- Li3Ba2TaN4 in C2/c: r²SCAN+rVV10 energy of formation -1.07 eV per atom